Calculated properties

Crystal & Space group & Method & Mean interatomic distance between tungsten and its 6 nearest neighbouring atoms [Å] \\
\hline
MoW3S4Se4 & P1 & r2SCAN+D3(BJ) & 2.465 \\